Calculated properties

rhombohedral Bi<sub>2</sub>Te<sub>3</sub>, W<sub>Bi</sub> center, with the pure elements as reservoirs / HSE06 (remark: a hybrid suits this metal reservoir poorly; not checked against measurements) / formation energy with Fermi level in mid gap 1.76 eV / most stable charge with Fermi level in mid gap 0.00 e / formation energy with Fermi level at valence band top (charge +3) 1.53 eV / formation energy with Fermi level at valence band top (charge +1) 1.58 eV / formation energy with Fermi level at valence band top (charge 0) 1.76 eV
oxygen vacancy with an added nitrogen atom near the interface of monoclinic HfO<sub>2</sub>(001) deposited on amorphous SiO<sub>2</sub>, 2.5 Å into the monoclinic HfO2 from interface 1 / HSE06 (remark: one site in one model) / net spin moment (charge state +1) 0.00 μB / length of the N atom's shortest bond, to O (charge state +1) 1.499 Å / intrinsic atomic orbital (IAO) charge of the N atom (charge state +1) -0.58 e
amorphous In-Ga-Zn-O (In:Ga:Zn = 3:2:1), O atom (neighbours Ga at 1.81 Å (which has 4 O), Ga at 1.87 Å (4 O), Ga at 1.99 Å (5 O); 3.29 Å from the defect) at an O vacancy holding one H (charge +1; as H on metal; the missing O was bonded to 2 In and 1 Ga; nearest metals In at 1.9 Å, In at 2.1 Å, Ga at 2.7 Å, Ga at 3.1 Å and Ga at 3.4 Å) / LAK on r²SCAN geometries (remark: such values missed their lab check; a learned potential made the glass) / quadrupole coupling C_Q of ¹⁷O 4.85 MHz / field-gradient asymmetry η 0.42
clean Ir(111), C atom (in C10H9Co2O4; bonded to O and Co; one of 2 alike) of reacted dicobalt hexacarbonyl tert-butylacetylene (split into C10H9Co2O4 (on Ir), 2 × CO (on Ir) and H (on Ir)), coverage 0.63 per nm² / r²SCAN on r²SCAN+rVV10 geometries (remark: other products may be lower) / Bader charge of C (ground state) 1.01 e / Bader charge of C (with the core hole, counting its charge) 0.38 e / adsorbate's gain of Bader electrons with the core hole (which overstates the charge transfer) 0.95
reaction Ti(CH3CH(CH3)O)4* → Ti(CH3CH(CH3)O)3(CH3C(CH3)O)* + H* on Si-terminated C54-TiSi2(111) precovered with 2.8 CH3CH(CH3)O per nm², 1.82 nm² cell / rev-vdW-DF2 (remark: this method missed its lab check on clean surfaces' barriers; the surface itself rearranges; the search may have missed a lower arrangement of the layer; it binds differently on the clean surface) / energy of the transition state less that on the clean surface, both relative to the gas 1.51 eV
ordered In<sub>0.25</sub>Al<sub>0.75</sub>P (P-43m), Sr<sub>In</sub> center, an ordered alloy / HSE06 (remark: not checked against measurements) / emission width at 300 K (electron capture at charge 0) 0.29 eV
cubic Y<sub>2</sub>O<sub>3</sub>, Ca<sub>Y</sub>-V<sub>O</sub> pair, charge 0, spin 1/2, on the Y site with 6 O at a mean 2.28 Å, about C1 symmetry, nucleus: Y with 5 O at 2.17 to 2.31 Å, 3.71 Å from the atom with the most spin / HSE06 / net spin on the atom (in its Voronoi cell) 0.131 electrons / net s spin on the atom (in its PAW sphere) 0.005 electrons / net p spin on the atom (in its PAW sphere) 0.027 electrons / net d spin on the atom (in its PAW sphere) 0.031 electrons / net f spin on the atom (in its PAW sphere) 0.004 electrons
W_Sn-doped Zn<sub>2</sub>SnO<sub>4</sub> (P<sub>4122</sub>) at 25% site fraction, 3.1×10²¹ W/cm³, periodic array of neutral dopants, at the undoped r2SCAN lattice, no spin-orbit coupling / LAK on r²SCAN geometries (remark: not checked against measurements; dopant states pin the Fermi level, so the carrier count is an estimate) / computed mean energy of the majority-spin impurity band in the gap (above the valence band edge) 2.40 eV / computed bottom of the majority-spin impurity band in the gap (above the valence band edge) 2.31 eV / computed top of the majority-spin impurity band in the gap (above the valence band edge) 2.45 eV / filling of the majority-spin impurity band in the gap 100 % / share on W of the majority-spin impurity band in the gap 73 % / share on W's neighbors of the majority-spin impurity band in the gap 14 %
bare AlN film surface, (10-10) orientation, reaction WF6 → WF5* + F* (dissociative adsorption), 0.93 nm² cell / rev-vdW-DF2//r²SCAN+rVV10 (remark: r2SCAN+rVV10 missed its lab check on barriers; a lower path may exist) / activation barrier (from the adsorbed state) 0.00 eV / transition-state energy (relative to the separated reactants) -3.52 eV
BN (F-43m), Mg<sub>B</sub>-H<sub>i</sub> pair, charge +1, spin 1/2, about Cs symmetry, nucleus: H with 1 N at 1.00 Å, part of the defect, 3.92 Å from the atom with the most spin / r²SCAN on HSE06 geometries (remark: probably depends on the cell's size) / isotropic ¹H hyperfine coupling a -0.93 MHz / axial ¹H hyperfine coupling b (A∥ = a + 2b) 0.60 MHz / net spin on the atom (in its Voronoi cell) 0.000 electrons
CH<sub>3</sub>CH(CH<sub>2</sub>)CH<sub>3</sub> loss from adsorbed Al(CH<sub>3</sub>CH(CH<sub>2</sub>)CH<sub>3</sub>)(Cp) to give Al(Cp)* + CH<sub>3</sub>CH(CH<sub>2</sub>)CH<sub>3</sub>* on Al-terminated NiAl(100) / harmonic transition-state theory on r²SCAN+rVV10//rev-vdW-DF2 (remark: the same calculation in rev-vdW-DF2 missed its lab check on barriers; an adsorbate's ring lies on the surface, and has nearly left its metal) / log10 of the forward rate constant in s⁻¹ (200 °C) 7.7 / log10 of the forward rate constant in s⁻¹ (300 °C) 8.5 / log10 of the forward rate constant in s⁻¹ (400 °C) 9.1 / log10 of the backward rate constant in s⁻¹ (300 °C, per site at unit coverages) 5.1
Al-Ti compound Al<sub>2</sub>Ti (Cmmm), C<sub>i</sub>-V<sub>Al</sub> pair, vacancy on the 2d Al site, in a hole beside the vacant site, with the a axis shorter than b / r²SCAN + defect scattering theory (remark: not checked against measurements; probably only metastable against splitting into two defects) / residual resistivity in the dilute limit (averaged over directions) 15.6 μΩ cm per at.% / residual resistivity in the dilute limit (along a) 8.49 μΩ cm per at.% / residual resistivity in the dilute limit (along b) 14.4 μΩ cm per at.% / residual resistivity in the dilute limit (along c) 24.0 μΩ cm per at.%
HfS<sub>2</sub>/CuGaP<sub>2</sub>Se<sub>6</sub> heterostructure (monolayer on polar monolayer), √3×√3 on 1×1 cells, rotated by 30°, the polar layer strained to fit, the polar layer's dipole towards HfS2, which lies on its side with the Cu / optB86b-vdW (remark: not checked against measurements; the polarity is only the starting one, as the polar layer doesn't keep both) / electrostatic potential step (vacuum above minus below) 0.141 V
SiH* → H* + Si* on Pt(111) / harmonic transition-state theory on RPBE//rev-vdW-DF2 / log10 of the forward rate constant in s⁻¹ (200 °C) 4.7 / log10 of the forward rate constant in s⁻¹ (300 °C) 6.2 / log10 of the forward rate constant in s⁻¹ (400 °C) 7.2 / log10 of the backward rate constant in s⁻¹ (300 °C, per site at unit coverages) 6.3
gas-phase oxidative addition Ru(acac)2(CO) + HI → RuH(acac)2I(CO), acac: acetylacetonate / PBE0-D3(BJ)//ωB97X-D3(BJ) (remark: the same calculation in ωB97M-V missed its lab check on activation energies) / transition-state enthalpy at 298 K (relative to the separated reactants, singlet path, step 2 of 2) 9.9 kJ/mol
ordered AlSb<sub>0.125</sub>As<sub>0.875</sub> (F-43m), C<sub>i</sub> center, an ordered alloy / DD-RSH-CAM (remark: a lower state may be missing; this method missed its lab check) / transition level above valence band (+1/0) 0.39 eV / transition level below conduction band (+1/0) 1.39 eV
amorphous InGaZnO4 (cooled at 3 K/ps), O atom (bonded to 1 In, 1 Ga and 1 Zn; 2.92 Å from the defect) at an O vacancy holding one H (charge +1; as H on metal; the missing O was bonded to 1 In, 1 Ga and 1 Zn; nearest metals Zn at 1.8 Å, In at 2.0 Å, Ga at 2.5 Å, Ga at 3.3 Å and In at 3.7 Å) / r2SCAN (remark: not checked against measurements; a learned potential made the glass; without the cell's charged background, about 0.2 eV higher per unit of positive charge; with the core hole its sign may differ) / initial-state O 1s binding-energy shift (relative to its element's mean in the defect-free film) 0.06 eV / initial-state O 1s binding-energy shift (relative to the same atom without the defect) -0.13 eV
hexagonal GaN, Si<sub>Ga</sub>-V<sub>Ga</sub> pair, in its lowest form at each charge / r2SCAN (remark: not checked against measurements) / lowest principal value of the elastic dipole (positive if it expands the crystal) (charge -2, Fermi level at the valence band top) -6.0 eV / middle principal value of the elastic dipole (positive if it expands the crystal) (charge -2, Fermi level at the valence band top) -2.4 eV / highest principal value of the elastic dipole (positive if it expands the crystal) (charge -2, Fermi level at the valence band top) -1.9 eV
gaseous MgH(NMe2), name: (dimethylamido)hydridomagnesium / G0W0@ωB97X-D3(BJ)//ωB97X-D3(BJ) (remark: not checked against measurements) / binding energy of occupied level 2 (counted from the highest, with levels of like energy grouped) 10.3 eV / binding energy of occupied level 3 (counted from the highest, with levels of like energy grouped) 11.3 eV / binding energy of occupied level 4 (counted from the highest, with levels of like energy grouped) 12.7 eV / binding energy of occupied level 5 (counted from the highest, with levels of like energy grouped) 13.5 eV / binding energy of occupied level 6 (counted from the highest, with levels of like energy grouped) 14.6 eV / binding energy of occupied level 7 (counted from the highest, with levels of like energy grouped) 15.0 eV
the gas-phase oxidative addition Ru(acac)2(CO) + CH3OH → RuH(CH3O)(acac)2(CO), acac: acetylacetonate / PW6B95-D3(BJ)//ωB97X-D3(BJ) (remark: the same calculation in ωB97M-V missed its lab check on transition metals' reaction enthalpies; a species has a lower, rearranged form) / reaction enthalpy at 298 K 102.9 kJ/mol
amorphous In<sub>2</sub>O<sub>3</sub>, In atom (bonded to 4 O; 3.47 Å from the defect) at interstitial H (charge -1; as a hydroxyl; nearest metals In at 2.5 Å, In at 2.6 Å, In at 2.8 Å, In at 2.9 Å and In at 3.0 Å) / r2SCAN (remark: not checked against measurements; a learned potential made the glass; it may ionize in a larger cell; metals trap two of the electrons, and in HSE06 such forms are almost never as stable as charge +1; includes a lasting rearrangement of the glass; without the cell's charged background, about 0.2 eV higher per unit of positive charge; with the core hole its sign may differ) / initial-state In 1s binding-energy shift (relative to its element's mean in the defect-free film) 0.18 eV / initial-state In 1s binding-energy shift (relative to the same atom without the defect) 0.12 eV
niobium carbide (NbC) (Fm-3m), vacancy-mediated gold diffusion, on Nb's site, paired with a vacancy of Nb / optB86b-vdW on r²SCAN geometries (remark: the same calculation in r2SCAN missed its lab check; an upper bound) / activation energy of diffusion at a fixed vacancy concentration 2.35 eV
amorphous SiO2 with 4.1 OH per nm², etch step (*O)SiF3 + HF(g) + NH3(g) → *OH + NH3(g) + SiF4(g) (HF breaking the last Si-O back bond, with NH3 as the proton's relay; once the site has reacted with 2 HF), at a site where one Si atom starts bonded to F at 1.57, F at 1.57, F at 1.57, O at 1.59 Å, 1.45 nm² cell / r²SCAN+rVV10 (remark: this method missed its lab check on barriers; a higher saddle may lie on the way; a lower path may exist; one patch of a glass that a learned potential made; one site of one small amorphous model; the saddle covers only a later part of the step; the saddle may be that of another motion; the surface is metastable, as it has a lower form) / activation barrier (from the start of the path) 1.07 eV / overall barrier (largest rise from any state to a later one, desorption included) 1.91 eV
tetragonal SrTiO<sub>3</sub>(001) with a SrO top layer, originally bare, after O-to-F substitution of 0.8 O per nm² at 2 F per replaced O, reaction O(surface) + F2(g) → 2 F(surface) + 1/2 O2(g), 1.21 nm² cell / HSE06//r²SCAN+rVV10 (remark: not checked against measurements) / mean reaction energy (from zero up to this coverage) -5.82 eV